Computed values

wurtzite GaN (P63mc), As on N's site next to Li on Ga's site, charge +1, spin 1/2, about C1 symmetry, nucleus: Li with 3 N at 1.89 to 2.06 Å, 1 As at 2.32 Å and 3 Ga at 2.41 to 2.58 Å, part of the defect, 2.32 Å from the atom with the most spin
functional: PBEsol on HSE06 geometries
remark: a lower, rearranged state exists
⁷Li isotropic hyperfine coupling constant: 8.88 MHz
lithium-7 axial hyperfine parameter (A∥ − a_iso)/2: -0.75 MHz
∫(ρ↑ − ρ↓) dV over the atom's Voronoi cell: 0.010 electrons

beta-Ga2O3 (C2/m), Li on Ga's site next to Sn on Ga's site, charge 0, spin 1/2, on the Ga site with 6 O at a mean 2.00 Å and the Ga site with 6 O at a mean 2.00 Å, about C1 symmetry, nucleus: Li with 6 O at 1.97 to 2.16 Å, part of the defect, 2.15 Å from the atom with the most spin
functional: r2SCAN on HSE06 geometries
⁷Li isotropic hyperfine coupling constant: -1.72 MHz
lithium-7 axial hyperfine parameter (A∥ − a_iso)/2: 2.09 MHz
e²qQ/h for ⁷Li: -0.12 MHz
∫(ρ↑ − ρ↓) dV over the atom's Voronoi cell: -0.002 electrons